Calculated properties

a polar o-phase (Pca21) Hf$_{0.5}$Zr$_{0.5}$O$_2$ (111) layer between two grounded Ir (111) contacts (6 cation planes thick, ordered alloy, fcc Ir strained to fit the film, abrupt single-domain model, polarization counted from cubic fluorite, with 1 O added for each outermost cation at its top interface, polarized toward the top interface, at the interface that the polarization points away from) was studied in r²SCAN+rVV10 (remark: not checked against measurements), where its interplanar distance from the film's interfacial cation layer to the nearest electrode plane equals 2.97 Å, its Δz$_{buckling}$ (first electrode layer) equals 0.14 Å, its electrode Bader charge (half nearest the interface) equals 0.97 e/nm², its avg. Bader charge, outermost film O equals -1.21 e and its maximum protrusion of film oxygen beyond the film's outermost cations equals 1.03 Å. $\mathrm{Mg_{i}}$ in zinc-blende aluminium arsenide [F-43m] (lowest-energy state along the hop path) was studied in r²SCAN (remark: not checked against measurements), where its diagonal component of the isotropic elastic dipole tensor, P$_{11}$ = P$_{22}$ = P$_{33}$ (charge state +2, E$_F$ at VBM, positive for lattice expansion) equals 7.8 eV.